Calculated properties

DFT-PBEsol gives rhombohedral Lu4Co2NiZn (R-3m) a formation energy of -0.29 eV per atom. DFT-PBEsol predicts that TaNbRh6 (P4/mmm) (-3% biaxial strain in the (001) plane) has a volume of 13.8 Å³ per atom. DFT-PBEsol predicts that tetragonal K2Mg2SbBi (P4mm) has an electron effective mass of 0.10 electron masses. HSE06@PBE predicts that a free-standing 2D crystal of SnGeS3 (+2% equibiaxial in-plane strain) has a computed smallest direct gap of 2.831 eV.